Simulation summary

formula & space group & case & method & remark & result & experiment \\
\hline
NbTiMoN3 & Amm2 & -1.6% biaxial strain in the (001) plane & r2SCAN meta-GGA & - & density of states within about 0.2 eV of the Fermi level 0.129 states/eV per atom; energy relative to the unstrained cell 13.69 meV/atom; mean in-plane stress, positive in tension -13.26 GPa & - \\
orthorhombic In3PAs2 & Imm2, orthorhombic & - & PET-MAD-S 1.6 (machine-learned potential) & - & shear modulus (Hill average) 25.72 GPa; Young's modulus (Hill average) 67.30 GPa; Poisson's ratio (Hill average) 0.308; Vickers hardness (empirical estimate) 3.883 GPa; longitudinal speed of sound in a polycrystal 4.189 km/s; transverse speed of sound in a polycrystal 2.205 km/s & - \\
monoclinic Pb6S3Se2Te & P2/m, monoclinic & -3% uniaxial strain along [100], other dimensions held & DFT (PBEsol) & - & mean distance to the nearest neighbour 2.958 Å; shortest distance from S to its first shell of neighbours 2.953 Å; longest distance from S to its first shell of neighbours 3.022 Å & - \\
hexagonal NbMo3S8 & P-6m2, hexagonal & -3% biaxial strain in the (0001) plane & DFT-LDA & - & density of states within about 0.4 eV of the Fermi level 0.197 states/eV per atom & - \\
monoclinic SnGeSi4N8 & Pm, monoclinic & +2.4% uniaxial strain along [100] & DFT (PBE) & - & volume 12.0 Å³/atom & - \\
orthorhombic Ag2CuSb & Pmn2_1, orthorhombic & - & r2SCAN meta-GGA & - & calculated band gap 0.00 eV & - \\
hexagonal NaSrP & P-62m, hexagonal & +1% biaxial strain in the (0001) plane & DFT (PBE) & - & calculated band gap 1.13 eV & - \\
orthorhombic TiNb & Cmmm, orthorhombic & - & DFT (PBEsol) & without LO-TO splitting & top optical phonon 176 cm-1 & - \\
Ti2W2MoS10 & - & freestanding sheet, on the lattice of Nb2W2MoS10 & HSE06 hybrid DFT & - & electron affinity 6.05 eV & - \\
trigonal LaY & P3m1, trigonal & +0.75% shear strain between [1-100] and [11-20] & DFT (PBE) & doubtful & mean Fermi velocity 2.223 10⁵ m/s & - \\
cubic K3MoF6 & Fm-3m, cubic & at 15 GPa & DFT (PBEsol) & - & lattice constant a 8.352 Å; density 3.731 g/cm³; mean distance to the nearest neighbour 2.187 Å; shortest distance from F to its first shell of neighbours 1.964 Å; longest distance from F to its first shell of neighbours 1.964 Å; change in volume -19.39 % & K3MoF6 ((NH4)3FeF6 type, Fm-3m) at ambient pressure: a = 8.784 Å (single crystal, X-ray diffraction), density = 3.23 g/cm³ \\
tetragonal Ga2BC2 & I4/mmm, tetragonal & - & r2SCAN meta-GGA & - & density of states within about 0.2 eV of the Fermi level 0.146 states/eV per atom & - \\
Cd2ZnF6 & Immm & - & rev-vdW-DF2 & doubtful: it includes the strain energy of another functional's geometry & energy of formation -2.21 eV/atom & - \\
orthorhombic NbHf3O8 & C222, orthorhombic & - & SevenNet-l3i5 (machine-learned potential) & - & volume 14.1 Å³/atom & - \\
wurtzite InN & P63mc & -2.25% biaxial strain in the (0001) plane & DFT (PBEsol) & - & energy relative to the unstrained cell 13.29 meV/atom; mean in-plane stress, positive in tension -6.033 GPa & - \\
rhombohedral Fe3Co3S8 & R-3m, rhombohedral & - & SevenNet-0 (machine-learned potential) & - & bulk modulus 124 GPa & - \\